Compound & Symmetry & Case & Theory & Remark & Surface energy [J/m2] \\
\hline
monoclinic hafnia(0 1 0) surface & P2₁/c & 7.8 Å film & SevenNet-l3i5 (machine-learned potential) & - & 2.20 \\
Ga₃As₂Sb(11-20) surface & P3m1 & 8.3 Å film & RPBE & - & 0.39 \\
LaAu(0 1 0) surface & Cmcm & 11.4 Å film & r2SCAN meta-GGA & - & 0.78 \\
PdPt & P4/nmm & (100) surface, 6.9 Å film & DFT (PBE) & doubtful: it includes the strain energy of another functional's geometry & 1.75 \\
L12 TaCo3 & Pm-3m & (111) surface, 6.2 Å film & WC & doubtful: it includes the strain energy of another functional's geometry & 3.33 \\
scandium dodecaboride (ScB₁₂) & Fm-3m & (0 0 1) surface plane, 11.1 Å film & optB88-vdW & doubtful: it includes the strain energy of another functional's geometry & 4.06 \\
Cu3Al2 & C2/m & (001) surface, 8.5 Å film & DFT (PBEsol) & - & 1.69 \\
Sn₂GePb(11-20) surface & P3m1 & 9.0 Å film & DFT (PBEsol) & - & 0.35 \\
Heusler Co₂MnSi(1 1 0) surface & Fm-3m & 7.8 Å film & DFT-LDA & - & 2.54 \\
nickel monosilicide (NiSi) & Pmmn & (0 1 0) surface plane, 9.8 Å film & AM05 & - & 2.13 \\
MgZnO₂(0 1 0) surface & Cmmm & 7.9 Å film & rigid-ion Morse (force field) & - & 2.91 \\
CdZnSe₂(11-20) surface & P3m1 & 8.3 Å film & PET-MAD-S 1.6 (machine-learned potential) & - & 0.30 \\
half-Heusler ZrPdSn(1 1 0) surface & - & 8.9 Å film & DFT (PBE) & doubtful: it includes the strain energy of another functional's geometry & 1.63 \\
RhPbBi(0 1 0) surface & Ima2 & 6.7 Å film & DFT (PBEsol) & - & 0.49 \\
Cd₂Al₅(1 0 0) surface & I4/mmm & 7.4 Å film & PW91 & doubtful: it includes the strain energy of another functional's geometry & 0.74 \\
CaZrAl₂Pb₂(1 0 0) surface & I4mm & 4.3 Å film & DFT-LDA & - & 1.03 \\